MnTaGe (P-62m, hexagonal), (10-10) face, 11.1 Å film | r²SCAN (remark: doubtful) | workfunction 4.22 eV
TiZrSn2O6 (I4mm, tetragonal) | LDA (remark: doubtful: it includes the strain energy of another functional's geometry) | ΔEf -2.66 eV atom⁻¹
RuB2, (100) film, about 10 Å thick | rVV10 | density of states within about 0.2 eV of the Fermi energy 0.284 states/eV per atom
TaHf2SSe5, neutral S-on-Se antisite (site 2 of 5) in a sheet, 27-atom cell | PBEsol (remark: doubtful) | density of states within about 0.4 eV of the Fermi energy 0.367 states/eV per atom